Calculated properties

[PET-OMat-S (machine-learned potential)] AlGaInP3 (No. 156), Cd-on-In substitution, 1 of 4 replaced: substitution energy E_sub = 0.80 eV
[AM05] AlGaO3 (No. 148), Pb-on-Ga substitution, 1 of 8 replaced (remark: doubtful: it includes the strain energy of another functional's geometry): substitution energy E_sub = 4.67 eV